Computed values

crystal  space group  functional  remark  ΔE relative to the B1 phase [meV atom⁻¹]
BaO  P6₃/m  LDA  -  165.5
zincblende SrO  -  WC  doubtful: it includes the strain energy of another functional's geometry  186.2
CsCl-type SrTe  Pm-3m  PET-MAD-S 1.6 (machine-learned potential)  -  268.7
rhombohedral SnTe  -  RPA@r2SCAN  doubtful: it includes the strain energy of another functional's geometry  -0.95
B2 CaO  -  r2SCAN  -  473.3
RbI  P6₃/mmc  LDA  -  20.04
RbCl  P63/mmc  RPA@r2SCAN  -  24.71